Q: What does r²SCAN+rVV10 give for (Ba, Ta):Hf0.5Zr0.5O2, antipolar orthorhombic Pbca, Ba/(all cations) = 6.25%, Ta/(all cations) = 12.5% (stress-free, one quasi-random Hf13Zr13Ta4Ba2O64 cell)?
A: The ECN of Ta is 6.4, the average bond length of Ta is 2.038 Å, the ECN of Hf is 6.7, the average bond length of Hf is 2.137 Å, the ECN of Zr is 6.7 and the average bond length of Zr is 2.150 Å.